Simulation summary

Q: What does r²SCAN give for the (112) surface of ScFe2Sn (space group I4/mmm)?
A: The surface energy is 1.19 J/m2.

Q: What does r²SCAN give for the (041) surface of Rh₅Ge₃ (space group Pbam, orthorhombic)?
A: The surface energy is 1.61 J/m2.